DFT results

When Ba2Ir2Sn in C2/c is calculated with r2SCAN, the E_form is -0.46 eV atom⁻¹.

We ran r2SCAN+rVV10 on Cr5Se8 in #12 and found that its particle elongation (Gibbs–Wulff construction) is 1.32, its equilibrium morphology flatness is 1.38, its fractional area of the dominant set of symmetry-equivalent faces on the Wulff polyhedron is 40 %, its average surface energy of the equilibrium crystal shape is 0.56 J/m^2, its formation energy of a 5 nm nanoparticle is -0.665 eV atom⁻¹ and its sphericity (Wulff construction) is 0.85.

We ran DD-RSH-CAM on Be2Lu2SiO7 in #113 and found that its calculated electronic band gap from the dielectric-dependent range-separated hybrid DD-RSH-CAM is 8.53 eV.

We ran r2SCAN on Rh2Al5 in P63/mmc and found that its E_form is -0.80 eV atom⁻¹.

We ran r2SCAN+D4 on TaTe3 in #63 and found that its incompressibility is 38 GPa.

When Al7Ca2 (10-17) in #166 is calculated with LDA, the work function Φ is 3.67 eV.

We ran HSE06 on U3LiO8 in #38 and found that its max. atomic moment is 0.88 Bohr magnetons, its magnetisation μ0M is 0.00 T and its energy of the lowest non-ferromagnetic order relative to the ferromagnetic state is -5 meV per magnetic atom.

When the (01-15) surface of Ge2Te3 in R-3m is calculated with r2SCAN+rVV10, the work function Φ is 5.16 eV.

When PaC (100) in #225 is calculated with r2SCAN, the surface energy σ is 1.40 J/m^2.

We ran r2SCAN+rVV10 on Hf4LiN5 (001) in #87 and found that its work function Φ is 2.28 eV.

We ran rev-vdW-DF2 on GeSiSe3 in #12 and found that its E_form is -0.29 eV atom⁻¹.

We ran HSE06 on Mg3Te2Se in #9 and found that its cell volume per atom is 31.1 A^3/atom.